First-principles data

compound; system; method; remark; core-level Ga 2p3/2 binding energy (from the vacuum level of the adsorbate-free surface, calibrated to one measured line) [eV]
clean β-Ga₂O₃(010) surface; "surface Ga atom (bonded to 3 O, and to F of the adsorbate; 0.1 Å below the adsorbate-free surface's top heavy atom; Ga-O 1.80 to 1.88 Å, Ga-adsorbate F 1.89 Å) beside reacted HF (split into F (on Ga) and H (on O)), surface coverage 0.73 nm⁻²"; PBEsol ΔSCF on r2SCAN+rVV10 geometries; "its lab check passed, but had no case like this; the surface is metastable, as it has a lower form; its calibration, in a metal, may not carry over; other products may be lower"; 1123.93